Simulation summary

Formula & Symmetry & Functional & Result \\
\hline
orthorhombic AgPdTi$_2$ & Pmm2 & EAM (force field) & Voigt–Reuss–Hill shear modulus 34.68 GPa; Hill Young's modulus E$_H$ 95.23 GPa; Poisson's ratio (Voigt–Reuss–Hill average) 0.373; v$_L$ (polycrystal) 4.785 km s⁻¹; shear sound speed (polycrystalline) 2.152 km s⁻¹; Θ$_D$ (elastic) 280.0 K \\
B1 calcium sulfide & - & PET-OMAD-S (machine-learned potential) & Voigt–Reuss–Hill shear modulus 40.14 GPa; Hill Young's modulus E$_H$ 98.94 GPa; second-order elastic constant C$_{11}$ 134.7 GPa; second-order elastic constant C$_{12}$ 25.07 GPa; second-order elastic constant C$_{44}$ 32.52 GPa; Poisson's ratio (Voigt–Reuss–Hill average) 0.232 \\
trigonal Al$_2$As$_3$Ga & P3m1 & DFT-LDA & Voigt–Reuss–Hill shear modulus 43.82 GPa; Hill Young's modulus E$_H$ 109.8 GPa \\
monoclinic Ge$_4$Ni$_2$PdPt & Pm & SevenNet-l3i5 (machine-learned potential) & Voigt–Reuss–Hill shear modulus 35.46 GPa; Hill Young's modulus E$_H$ 98.11 GPa; Poisson's ratio (Voigt–Reuss–Hill average) 0.384; v$_L$ (polycrystal) 4.392 km s⁻¹; shear sound speed (polycrystalline) 1.909 km s⁻¹; Θ$_D$ (elastic) 259.5 K \\